Simulation summary

With HSE, we obtain for Nb2InB2 in Cmmm a calculated E_gap of 0.00 eV.
Calculations on Pt2CdAl in P4/mmm with HSE yield a calculated E_gap of 0.00 eV.